Computed values

| Formula | Space group | System | Functional | Result |
|---|---|---|---|---|
| monoclinic barium titanate | C2/c, monoclinic | at 300 K | r²SCAN | frequency below which heat is carried (50%) 61 cm-1; frequency below which heat is carried (90%) 354 cm-1 |
| monoclinic InGa2Sb3 | Cc, monoclinic | - | r²SCAN+rVV10 | mean on site force constant (In) 119 N/m; mean on site force constant (Ga) 124 N/m; mean on site force constant (Sb) 146 N/m |
| orthorhombic BaSnOTe | Pnma, orthorhombic | at 300 K | r²SCAN+rVV10 | cubic forces at classical thermal displacements percent of harmonic 21; four phonon percent of heat carrying phonons scattering 13; tunnelling percent of conductivity 15 |
| tetragonal Ba5Ho8Mn4O21 | I4/m, tetragonal | - | r²SCAN+U | highest phonon frequency 619 cm-1; highest longitudinal phonon frequency at gamma 611 cm-1; mean phonon frequency 270 cm-1; Debye temperature of the mean phonon frequency 518 K; widest phonon gap 0 cm-1; zero point energy 50.2 meV/atom |